We ran r2SCAN+rVV10 on a surface Hf atom (bonded to 4 O and 2 F, and to C of the adsorbate; 1.1 Å below the adsorbate-free surface's top heavy atom) beside intact adsorbed CO on fluorine-terminated m-HfO$_2$(001) with a bridging F density of 7.6 nm⁻² (surface coverage 0.95 nm⁻²) (remark: one of several forms of this termination; the surface is metastable, as it has a lower form) and found that its min. Hf-O bond distance is 1.94 angstrom, its longest Hf–O bond is 2.21 angstrom, its min. Hf-F bond distance is 2.10 angstrom, its longest Hf–F bond is 2.15 angstrom and its surface–adsorbate Hf–C bond length is 2.51 angstrom.